Simulation summary

- ZB GaAs, N–O complex (N_As–O_As), in the q = +1 charge state: r2SCAN (remark: such values missed their lab check, which had only other elements; one k-point can split like atoms by about 0.3 eV) initial-state Ga 2p binding-energy shift from the perfect crystal (one atom 1.8 Å from the defect's centre) 1.19 eV, initial-state Ga 2p binding-energy shift from the perfect crystal (mean over 2 atoms 2.9 Å from the defect's centre) 0.72 eV, initial-state Ga 2p binding-energy shift from the perfect crystal (mean over 2 atoms 3.0 Å from the defect's centre) 0.69 eV, initial-state Ga 2p binding-energy shift from the perfect crystal (one atom 3.9 Å from the defect's centre) 0.69 eV, initial-state Ga 2p binding-energy shift from the perfect crystal (one atom 4.2 Å from the defect's centre) 0.62 eV
- InGaZnO4 (No. 10), Mg–O complex (Mg_Zn–O_i), Ga/Zn row ordering, q = +2: r2SCAN (remark: such values missed their lab check, which had only other elements) initial-state Ga 2p binding-energy shift from the perfect crystal (one atom 3.0 Å from the defect's centre) 0.94 eV, initial-state Zn 2p binding-energy shift from the perfect crystal (one atom 3.1 Å from the defect's centre) 1.06 eV, initial-state In 3d binding-energy shift from the perfect crystal (one atom 3.2 Å from the defect's centre) 0.74 eV, initial-state In 3d binding-energy shift from the perfect crystal (one atom 3.4 Å from the defect's centre) 0.95 eV, initial-state Ga 2p binding-energy shift from the perfect crystal (one atom 3.8 Å from the defect's centre) 0.62 eV, initial-state Zn 2p binding-energy shift from the perfect crystal (one atom 4.0 Å from the defect's centre) 0.67 eV